First-principles data

PBEsol predicts that ordered Ti0.5Zr0.5O2 (#166) has a lattice parameter a of 3.515 Å, a c lattice constant of 16.80 Å, a mass per unit volume of 5.628 g/cm3 and an avg. NN distance rNN of 2.088 Å. Experiment gives Ti0.5Zr0.5O2 (orthorhombic, Pbcn) a density of 5.15 g/cm³ (theoretical density from unit cell).